crystal	space group	theory	remark	longest O bond length in the first coordination shell [Å]
Cd2HfO4	C2/m, No. 12	DFT-HSE06	doubtful: two programs disagree under PBEsol	2.267